According to ωB97M-V//r2SCAN+rVV10, the reaction O-H* + Hf(MeCp)2Me2 → O-Hf(MeCp)2Me* + CH4 (Hf(MeCp)2Me2 = dimethylbis(methylcyclopentadienyl)hafnium) at a full inhibitor layer of butanethiol (bound by BuSH + OH* → C4H9S* + H2O; 3.3 per nm²), less one molecule per cell, on amorphous HfO2 film surface with an areal OH density of 6.7/nm² (1.19 nm² of surface per supercell) (remark: not checked against measurements; one patch of a glass that a learned potential made) has an ETS − E(separated reactants) of -0.56 eV, an energy barrier with respect to the adsorbed state of 0.46 eV, a transition-state energy difference between the inhibited and uninhibited surfaces (inhibited − uninhibited, each at its best site) of -0.12 eV, a final-state energy with products adsorbed, relative to reactants at infinite separation of -2.88 eV and a reaction energy to the fully separated products, referenced to the separated reactants of -2.75 eV.
At the ωB97X-D3(BJ) level, gaseous HfCl4(PH3)⁻ (doublet, anion of: tetrachloro(phosphine)hafnium) shows a maximum Hirshfeld atomic spin population for Cl of 0.07 and a Hirshfeld fragment spin of the phosphane ligand of 0.23.
At the r2SCAN+rVV10 on rescaled rev-vdW-DF2 geometries level, atomic fluorine on Al(111) (2.0 F/nm², most stable site) (remark: the same calculation in rev-vdW-DF2 missed its lab check on pure metals; has an imaginary mode, so a lower structure may lie near) shows an adsorption energy (F taken from gaseous HF minus ½ H2, negative if exothermic) of -1.44 eV.
According to r2SCAN on r2SCAN+rVV10 geometries, a surface W atom (bonded to 10 W, and to Si and C of the adsorbate; 0.1 Å above the adsorbate-free surface's top heavy atom) beside the adsorbed product of the step SiMe3* → SiMe2* + Me* (earlier: SiMe3(NMe2) dissociates at its bond to NMe2) on bare (110)-oriented tungsten surface (coverage 0.88 × 10¹⁴ cm⁻²) (remark: the product may have lower forms) has a Bader atomic charge q(W) in the electronic ground state of 0.11 e and a Q_Bader of W (final state, incl. core-hole charge) of -0.48 e.
At the HSE06+D3(BJ)//r2SCAN+rVV10 level, a 6-atom Ru cluster on bare GaN(10-10) (lowest form found, unreacted with the surface) (remark: the same calculation in r2SCAN+rVV10 missed its lab check; a larger cell may hold a lower, longer shape; the program warned about an electronic state; the flat form isn't level) shows an energy gain per atom on clustering of isolated adatoms (positive if clustering is favorable) of 1.42 eV, an average energy per atom needed to remove all atoms of the cluster from the surface to vacuum as free atoms of 4.18 eV and a binding energy relative to separate adsorbed clusters of 4 and 2 atoms (positive if bound) of 2.62 eV.
According to PBE0-D3(BJ) on r2SCAN+rVV10 geometries, the reaction Zr-O + HF → Zr-F + H-O of one molecule with one Zr-O bond in amorphous-phase Zr2Al2O7 (attack at Zr in 7-fold O coordination, breaking a typical 2.38 Å bond to O, which has 1 Al and 3 Zr nearest neighbors and bond angles of 87°, 90° and 129° with that bond) (remark: a learned potential made the glass; the molecule splits at another bond first) has a calculated Γ-point band gap of the product supercell of 5.72 eV.
At the RPBE//rev-vdW-DF2 level, atomic Cl adsorbed on Al/Ni-terminated NiAl(110) precovered with 6.4 CH per nm² (slab area 0.94 × 10⁻¹⁴ cm² per cell) (remark: the same calculation in rev-vdW-DF2 missed its lab check on clean surfaces; the surface itself rearranges; the layer has a lower arrangement that the search missed) shows an adsorbate binding energy (negative = attractive) of -3.00 eV and a weakening of adsorption relative to the clean surface (positive if weaker) of -0.22 eV.
At the PBEsol ΔSCF on HSE06 geometries level, a Si atom (bonded to 1 H at 1.49 Å and 3 Si at 2.32 to 2.33 Å; bonded to the added H; 5.4 Å into the Si from the interface) at a Si vacancy with added 2 H (charge +1; spin moment 1 μB; 3.8 Å into the Si from the interface) in a stack of Si3N4 on (001) silicon (remark: atoms' shifts narrowly missed their lab check; one small model of the interface; the frozen core made Si's shifts 12% too large in test molecules) shows a Si 2p ΔBE (initial-state part, ref. mean BE inside the Si without the defect) of -0.18 eV and a final-state component of the Si 2p CLS (vs. defect-free Si interior average) of 0.18 eV.
At the r2SCAN+rVV10 level, a T-phase (P42/nmc) ZrO2 (110) film with 6 layers of metal ions and vacuum on both sides (top and bottom surfaces each with 1 additional O bonded as peroxide per 26 Å² in-plane cell, indices in the 3.6 × 3.6 × 5.2 Å basis) (remark: not checked against measurements; it may have no barrier to the lower form; only metastable) shows an ECN of cation layer 1 from each surface, averaged over the two sides of 5.9, an ECN of cation layer 2 from each surface, averaged over the two sides of 6.7 and an ECN of cation layer 3 from each surface, averaged over the two sides of 6.5.
According to PBEsol ΔSCF on r2SCAN+rVV10 geometries, a surface Ru atom (bonded to 9 Ru, and to C of the adsorbate; 1.1 Å below the adsorbate-free surface's top heavy atom) beside reacted CF2 (split into CF (on Ru) and F (on Ru)) on (2×2)-O/Ru(0001) (0.25 ML, hcp hollow) (coverage 0.99 × 10¹⁴ cm⁻²) (remark: its lab check passed, but had no case like this; other products may be lower) has a BE(Ru 3d5/2) relative to the Fermi edge with single-line experimental calibration of 279.64 eV and a XPS chemical shift of Ru 3d5/2 from the substrate component of -0.36 eV.
According to PBEsol + non-self-consistent spin-orbit coupling on rescaled r2SCAN geometries, a free-standing (0001) slab, 2.41 nm thick, of WC (tungsten carbide) (space group P-6m2) (atomic layers: 17, termination: W on both faces) has a g(EF), electronic density of states per atom at the Fermi level of 0.176 states/(eV atom).
According to HSE06 on r2SCAN geometries, an O atom (bonded to 2 In and 1 Zn; 3.26 Å from the defect) at interstitial H (charge -1; as a hydroxyl; nearest metals Ga at 2.4 Å, Zn at 2.6 Å, In at 2.8 Å, Ga at 3.1 Å and Zn at 3.3 Å) in InGaZnO4 with an amorphous structure (remark: such values missed their lab check; a learned potential made the glass; metals trap two of the electrons, and in HSE06 such forms are almost never as stable as charge +1; includes a lasting rearrangement of the glass) has a ¹⁷O C_Q of 5.70 MHz.